Simulation summary

Formula	Space group	System	Functional	Remark	⁷⁵As isotropic hyperfine coupling constant a_iso [MHz]	⁷⁵As anisotropic HFCC (A∥ − A_iso)/2 [MHz]
ZB GaAs	-	As–Sn complex (As_Ga–Sn_Ga), charge 0, spin 1/2, about Cs symmetry, nucleus: As with 3 As at 2.51 Å, part of the defect and with the most spin	DD-PBE0 on HSE06 geometries	the isotropic part lacks core polarization	918	120
wurtzite GaN	No. 186	As–H complex (As_N–H_i), charge 0, spin 1/2, about Cs symmetry, nucleus: As with 4 Ga at 2.27 to 2.30 Å, part of the defect, 3.21 Å from the atom with the most spin	HSE06	this charge is never the stable one; the isotropic part lacks core polarization; in a test radical the isotropic part was over 25% off the all-electron value	6.79	0.35